- InAl3BAs5 in R3m: DFT (PBEsol) formation energy -0.13 eV/atom
- LuSe5 in Cmcm: r2SCAN+D3(BJ) formation energy -0.71 eV/atom
- CsRb2RhO4 in I-4m2: r2SCAN meta-GGA formation energy -1.24 eV/atom
- SrAu3 in R-3m: DFT (PBEsol) formation energy -0.49 eV/atom